{"formula": "SrHfPt", "sg": "P4/nmm", "case": "(102) surface, top layer Pt, then Sr and Hf", "xc": "DFT-r2SCAN", "surface energy σ [J/m2]": 1.05}